First-principles data

1.4×10²¹ cm⁻³ C-doped GaAlAs₂ (P-4m2 host, As-site dopant fraction 6.25%), neutral dopants arranged periodically in an ordered alloy, fixed undoped r2SCAN cell, without spin-orbit interaction by TASK on r2SCAN geometries (remark: not checked against measurements) → hole–dopant scattering potential (rms matrix element × cell volume) for states 0.78 Å⁻¹ apart and 0.23 eV from the band edge 55 eV Å³